Simulation summary

Compound & Case & Theory & Remark & Cartesian force constant between the bond's two atoms (along the bond) [eV/Å²] \\
\hline
(10-10) surface of AlN with one NH$_2$ group bonded to each outermost aluminum and one hydrogen atom to each outermost nitrogen & band of the C-H stretch of CH3 bonded to N (the 2nd highest in wavenumber of 3 such; 2 modes per cell) at the reacting site after the step N-H* + Hf(NEtMe)4 → N-Hf(NEtMe)3* + HNEtMe, lateral cell size 0.9 nm² & r²SCAN+rVV10 & noisy force constants; the product may have lower forms & 27.2 \\
amorphous SiO2 with 4.1 OH per nm² & band of the antisymmetric C-H stretch of CH3 bonded to N (the lower in wavenumber of 2 such; one mode per cell) at the reacting site after the step O-H* + SiMe3(NMe2) → O-SiMe2(NMe2)* + CH4, 1.5 nm² cell & r²SCAN+rVV10 & one small patch, and a learned potential made the glass; noisy force constants; the product may have lower forms & 29.2 \\